Task: estimate the DFT (r2SCAN) result for Sn substituting for Rh in KRhTe2 (space group R3m) (1 in 7).
Answer: lattice constant a 4.123 Å, lattice constant c 23.79 Å, mean distance from the doped site to its 6 nearest neighbours 2.987 Å and change in volume per atom 3.175 %

Task: estimate the r2SCAN+D3(BJ) result for tellurium replacing selenium (TeSe) (site 3 of 4) in 4H-niobium diselenide (space group P-6m2) (sublattice concentration 1/24).
Answer: lattice constant a 3.469 Å, lattice constant c 25.40 Å, mean distance from the doped site to its 3 nearest neighbours 2.783 Å and change in volume per atom 1.152 %

Q: What does DFT (r2SCAN) give for P substituting for Te (next to 2 Ac, 3 Na and 1 Sb) in Na2AcSbTe4 (space group P2/m) (1 in 16)?
A: The lattice constant a is 7.933 Å, the lattice constant c is 8.014 Å and the mean distance from the doped site to its 6 nearest neighbours is 3.048 Å.

Task: estimate the DFT (r2SCAN) result for Li substituting for Ag (site 3 of 3) in Ag5Cu2 (space group I4/mmm) (1 in 25).
Answer: lattice constant a 2.872 Å, lattice constant c 26.36 Å, mean distance from the doped site to its 12 nearest neighbours 2.874 Å and change in volume per atom -0.519 %

Q: What does DFT (r2SCAN) give for Ca2IrPt3Si4 (space group P-4m2)?
A: The lattice constant a is 4.100 Å and the lattice constant c is 10.13 Å.

Task: estimate the DFT (r2SCAN) result for NaLa2TlTe4 (space group P2/m).
Answer: lattice constant a 8.092 Å, lattice constant b 4.665 Å and lattice constant c 8.286 Å

Task: estimate the DFT (r2SCAN) result for Fr3HCl2 (space group P-3m1).
Answer: lattice constant a 4.906 Å and lattice constant c 12.14 Å

Q: What does DFT (r2SCAN) give for Ta7Ir (space group Pm-3)?
A: The lattice constant a is 5.206 Å.

Task: estimate the DFT (r2SCAN) result for hydrogen replacing oxygen (HO) (site 2 of 3) in Ti8CO4 (space group P-4m2) (sublattice concentration 1/8).
Answer: lattice constant a 4.207 Å, lattice constant c 8.472 Å, mean distance from the doped site to its 6 nearest neighbours 2.054 Å and change in volume per atom 0.084 %

Task: estimate the DFT (r2SCAN) result for N substituting for S (next to 1 Co and 3 Ni) in FeCoNi4S8 (space group I-4m2) (1 in 16).
Answer: lattice constant a 6.538 Å, lattice constant c 9.246 Å, mean distance from the doped site to its 4 nearest neighbours 1.985 Å and change in volume per atom -2.600 %

Task: estimate the DFT-PBEsol result for Hf2VSi2Ge (space group Cmmm).
Answer: lattice constant a 3.766 Å, lattice constant b 4.540 Å, lattice constant c 11.12 Å, density 9.373 g/cm³, mean distance to the nearest neighbour 2.595 Å and mean distance from Hf to its 12 nearest neighbours 2.898 Å

Q: What does DFT (r2SCAN) give for tungsten replacing molybdenum (WMo) in MoRh4 (space group C2/m) (sublattice concentration 1/6)?
A: The lattice constant a is 8.547 Å, the lattice constant b is 3.838 Å, the lattice constant c is 6.044 Å, the mean distance from the doped site to its 12 nearest neighbours is 2.697 Å and the change in volume per atom is 0.059 %.

Q: What does DFT (r2SCAN) give for Au14AgAl (space group P4/mmm)?
A: The lattice constant a is 5.811 Å and the lattice constant c is 8.222 Å.

Task: estimate the DFT (r2SCAN) result for a sheet of Hf2S3Se.
Answer: lattice constant a 3.681 Å, lattice constant b 12.74 Å and height between the outermost atoms 3.094 Å

Task: estimate the DFT (r2SCAN) result for As substituting for Se (site 2 of 5) in Hg2Zn3Se5 (space group Cm) (1 in 15).
Answer: lattice constant a 13.75 Å, lattice constant b 4.103 Å, lattice constant c 10.19 Å, mean distance from the doped site to its 4 nearest neighbours 2.431 Å and change in volume per atom -0.388 %

Task: estimate the DFT (r2SCAN) result for In14SnAs11Sb2 (space group P1).
Answer: lattice constant a 8.700 Å, lattice constant b 9.865 Å and lattice constant c 11.61 Å

Task: estimate the hybrid DFT (HSE06) result for antimony replacing zirconium (SbZr) in zirconium tetrafluoride (ZrF4) (space group I4_1/amd) (sublattice concentration 1/8).
Answer: lattice constant a 6.531 Å, lattice constant c 5.821 Å, mean distance from the doped site to its 8 nearest neighbours 2.164 Å and change in volume per atom 0.916 %

Q: What does DFT (r2SCAN) give for YNbAsO (space group P4/nmm)?
A: The lattice constant a is 3.956 Å, the lattice constant c is 9.022 Å, the density is 6.415 g/cm³, the mean distance to the nearest neighbour is 2.456 Å and the shortest distance between two atoms is 2.253 Å.

Task: estimate the hybrid DFT (HSE06) result for GaSiO3 (space group P-31m).
Answer: lattice constant a 4.653 Å, lattice constant c 6.105 Å, density 4.230 g/cm³, mean distance to the nearest neighbour 1.800 Å and mean distance from Ga to its 3 nearest neighbours 1.911 Å

Task: estimate the DFT (r2SCAN) result for germanium replacing indium (GeIn) (site 3 of 3) in La3In5 (space group Cmcm) (sublattice concentration 1/20).
Answer: lattice constant a 10.46 Å, lattice constant b 8.477 Å, lattice constant c 10.59 Å, mean distance from the doped site to its 10 nearest neighbours 3.302 Å and change in volume per atom -1.004 %

Q: What does DFT (r2SCAN) give for La5CoSn (space group P4/mmm)?
A: The lattice constant a is 4.996 Å and the lattice constant c is 8.289 Å.

Q: What does DFT (r2SCAN) give for scandium(III) telluride (Sc2Te3) (space group P-1)?
A: The lattice constant a is 7.181 Å, the lattice constant b is 7.181 Å and the lattice constant c is 13.82 Å.

Q: What does DFT (r2SCAN) give for rhodium replacing cobalt (RhCo) (next to 12 Co) in Co7Al (space group Fm-3m) (sublattice concentration 1/28)?
A: The lattice constant a is 7.108 Å, the mean distance from the doped site to its 12 nearest neighbours is 2.546 Å and the change in volume per atom is 1.033 %.

Q: What does DFT (r2SCAN) give for sodium replacing strontium (NaSr) (12-fold site) in Ruddlesden–Popper Sr3Ti2O7 (space group I4/mmm) (sublattice concentration 1/6)?
A: The lattice constant a is 3.902 Å, the lattice constant c is 20.31 Å, the mean distance from the doped site to its 12 nearest neighbours is 2.770 Å and the change in volume per atom is -0.668 %.